Calculated properties

PET-OMat-S (machine-learned potential) gives CuAg3Cd2Si2Te8 in C2 a volume per atom of 31.4 Å³/atom.